| Formula | Space group | Case | Functional | Remark | Largest persistent d-electron local moment in the paramagnet [μ_B] | Largest instantaneous d-shell magnetic moment [μ_B] | Mass enhancement m*/m |
|---|---|---|---|---|---|---|---|
| GaVS$_4$ | No. 30 | - | PBEsol+DMFT | - | 0.249 | 1.823 | 1.237 |
| Sc$_3$ZrPd$_2$ | No. 123 | - | PBEsol+DMFT | - | 0.012 | 0.733 | 1.003 |
| Cr$_2$MoSe$_4$Te$_2$ | No. 156 | at 4.5 GPa | PBEsol+DMFT | not the ground state | 0.396 | 2.098 | 1.456 |
| Sr$_2$Fe$_4$GeP$_3$ | No. 38 | - | PBEsol+DMFT | - | 0.236 | 1.706 | 1.362 |